According to DFT (r2SCAN), Sc8Ru2Sn (Imm2) has an optical absorption per unit volume of a small spherical particle in water between 400 and 700 nm of 13 μm²/μm³ and an optical absorption per unit volume of a small spherical particle in water between 700 and 1350 nm of 5.2 μm²/μm³.